[r2SCAN+rVV10] bare Mo(110), Zr atom (bonded to 4 N) of intact adsorbed Zr(NEtMe)4, coverage 0.65 per nm²: shortest bond length Zr-N = 2.11 Å, longest bond length Zr-N = 2.23 Å, height above the adsorbate-free surface's top heavy atom = 2.7 Å